DFT results

DFT-PBEsol gives a free-standing 2D crystal of titanium bromide (TiBr2) (+1.2% uniaxial strain along a shortest lattice vector) an energy relative to the unstrained cell of 1.010 meV/atom and a uniaxial stress, positive in tension of 0.877 N/m. PET-OMAD-S (machine-learned potential) gives a free-standing 2D crystal of NiPS3 (+1.5% biaxial strain in its plane) an energy relative to the unstrained cell of 4.354 meV/atom and a mean in-plane stress, positive in tension of 1.614 N/m. SevenNet-0 (machine-learned potential) predicts that a sheet of HfSnSe4 (-2% uniaxial strain along a shortest lattice vector) has an energy relative to the unstrained cell of 2.207 meV/atom and a uniaxial stress, positive in tension of -0.851 N/m. PET-OMat-S (machine-learned potential) predicts that lithium cobalt niobium oxide (Li2Co3NbO8) (P63mc, No. 186) (+2.4% uniaxial strain along [11-20], other dimensions held) has an energy relative to the unstrained cell of 4.550 meV/atom and a uniaxial stress, positive in tension of 6.115 GPa. SevenNet-0 (machine-learned potential) predicts that a free-standing 2D crystal of tantalum sulfide (TaS2) (+2% biaxial strain in its plane) has an energy relative to the unstrained cell of 6.793 meV/atom and a mean in-plane stress, positive in tension of 1.563 N/m. PET-MAD-S 1.6 (machine-learned potential) gives tantalum tungsten vanadium carbide (Ta2W3VC6) (Cm, No. 8) (-1% biaxial strain in the (010) plane) an energy relative to the unstrained cell of 3.966 meV/atom and a mean in-plane stress, positive in tension of -5.963 GPa. DFT-PBEsol predicts that In2AsP (P3m1, No. 156) (+1% biaxial strain in the (0001) plane) has an energy relative to the unstrained cell of 2.079 meV/atom and a mean in-plane stress, positive in tension of 1.242 GPa. MACE-MPA-0+D3(BJ) (machine-learned potential) gives SnSb2O6 (R3) (+1.5% uniaxial strain along [11-20]) an energy relative to the unstrained cell of -0.264 meV/atom and a uniaxial stress, positive in tension of -0.265 GPa. CHGNet 0.3.0+D3(BJ) (machine-learned potential) predicts that bismuth sulfide (Bi2S3) (R-3m, No. 166) (-2% uniaxial strain along [11-20]) has an energy relative to the unstrained cell of 0.123 meV/atom and a uniaxial stress, positive in tension of -0.070 GPa. DFT (LDA) predicts that Li2TaSbO6 (R3) (+1% biaxial strain in the (0001) plane) has an energy relative to the unstrained cell of 1.322 meV/atom and a mean in-plane stress, positive in tension of 2.447 GPa. PET-MAD-S 1.6 (machine-learned potential) gives titanium niobium nitride (TiNbN2) (P4/mmm, No. 123) (+1.5% biaxial strain in the (001) plane) an energy relative to the unstrained cell of 8.490 meV/atom and a mean in-plane stress, positive in tension of 8.548 GPa. GFN1-xTB (tight binding) gives molybdenum tungsten sulfide (MoWS4) (P-6m2, No. 187) (+2% biaxial strain in the (0001) plane) (remark: doubtful: it relaxed to a cell whose proportions differ from the given one's by over 8%) an energy relative to the unstrained cell of 8.872 meV/atom and a mean in-plane stress, positive in tension of 3.979 GPa. CHGNet 0.3.0 (machine-learned potential) gives Al4NbRu5 (P4/m) (+1.5% shear strain between [110] and [001]) an energy relative to the unstrained cell of 0.439 meV/atom and a shear stress of 0.659 GPa. DFT-PBE predicts that indium gallium aluminum antimonide (In2Ga3AlSb6) (Cm, No. 8) (+1.2% shear strain between [010] and [100]) has an energy relative to the unstrained cell of 0.327 meV/atom and a shear stress of 0.281 GPa. MACE-MPA-0 (machine-learned potential) predicts that a sheet of C (+1% uniaxial strain in its plane, at right angles to a shortest lattice vector, other dimensions held) has an energy relative to the unstrained cell of 2.341 meV/atom and a uniaxial stress, positive in tension of 2.878 N/m. MEAM (force field) predicts that intermetallic CoCu (P3m1, No. 156) (+0.5% biaxial strain in the (0001) plane) has an energy relative to the unstrained cell of 0.541 meV/atom and a mean in-plane stress, positive in tension of 1.480 GPa.